rearranged form of amorphous InGaZnO4 with OH, then modified (OH replaced by Br: 6.9 per nm²), recoil ejection of InBr from the surface, kick along the outward normal to the group InBr as a whole, which has 3 In-O and 2 In-Br bonds to the surface and whose In lies 1.83 Å below the highest atom, 1.16 nm² cell at 0 K, one trajectory after a recoil of 8.896 eV, the departing fragment being the kicked atoms with any ligands that hung on them, less any that have broken away by r²SCAN molecular dynamics (remark: a learned potential made the glass) => kinetic energy of the departing fragment along the surface normal at t = 197.04 fs 1.06 eV, kinetic energy of the departing fragment along the surface normal at t = 248.04 fs 0.91 eV, kinetic energy of the departing fragment along the surface normal at t = 305.03 fs 0.62 eV, kinetic energy of the departing fragment along the surface normal at t = 374.03 fs 0.56 eV, kinetic energy of the departing fragment along the surface normal at t = 437.03 fs 0.57 eV
(-111) facet of monoclinic HfO2, bare before replacement of O by 2 F at 5.3 nm⁻², recoil ejection of HfF from the surface, 20.54 eV kick of the HfF group as a whole away from the surface along its normal, attached through 3 Hf-O and 4 Hf-F bonds, Hf 1.86 Å below the topmost atom, 1.31 nm² cell at 0 K, one trajectory, fragment = kicked atoms with any co-departing ligands, minus dropped ones by r²SCAN molecular dynamics (remark: may be off, as the trajectory didn't conserve energy well) => kinetic energy of the departing fragment along the surface normal at t = 13.13 fs 19.39 eV, kinetic energy of the departing fragment along the surface normal at t = 23.66 fs 17.32 eV, kinetic energy of the departing fragment along the surface normal at t = 37.04 fs 13.94 eV, kinetic energy of the departing fragment along the surface normal at t = 51.36 fs 10.20 eV, kinetic energy of the departing fragment along the surface normal at t = 68.49 fs 7.00 eV, kinetic energy of the departing fragment along the surface normal at t = 88.5 fs 5.06 eV
(110)-oriented tungsten with 1.2 × 10¹⁴ hydrogen atoms/cm² added to its bare surface, recoil ejection of WH from the surface, whole WH group kicked away from the surface along its normal, ligands shared with neighbours included, 10 W-W and 2 H-W surface bonds, W 1.10 Å below the topmost atom, 0.85 nm² slab cell at 0 K, single trajectory, 10.74 eV recoil, fragment = kicked atoms and clinging ligands, less whatever has broken away by r²SCAN molecular dynamics => kinetic energy of the departing fragment along the surface normal at t = 16.19 fs 9.49 eV, kinetic energy of the departing fragment along the surface normal at t = 33.79 fs 7.76 eV, kinetic energy of the departing fragment along the surface normal at t = 51.39 fs 6.16 eV, kinetic energy of the departing fragment along the surface normal at t = 73.39 fs 4.25 eV, kinetic energy of the departing fragment along the surface normal at t = 99.39 fs 2.72 eV, kinetic energy of the departing fragment along the surface normal at t = 131.92 fs 1.58 eV
rearranged amorphous SiO2 with OH, then modified by adding 2.8 HCl per nm², recoil ejection of Cl from the surface, kick along the outward normal to the Cl atom, which has no covalent bonds to the surface and lies 0.25 Å below the highest atom, 1.45 nm² cell at 0 K, one trajectory after a recoil of 1.915 eV, the departing fragment being the kicked atoms with any ligands that hung on them, less any that have broken away by r²SCAN molecular dynamics (remark: may be off, as the trajectory didn't conserve energy well; a learned potential made the glass) => kinetic energy of the departing fragment along the surface normal at t = 16.3 fs 1.65 eV, kinetic energy of the departing fragment along the surface normal at t = 34.3 fs 1.23 eV, kinetic energy of the departing fragment along the surface normal at t = 55.3 fs 0.75 eV, kinetic energy of the departing fragment along the surface normal at t = 88.3 fs 0.31 eV, kinetic energy of the departing fragment along the surface normal at t = 119.8 fs 0.56 eV, kinetic energy of the departing fragment along the surface normal at t = 149.8 fs 0.43 eV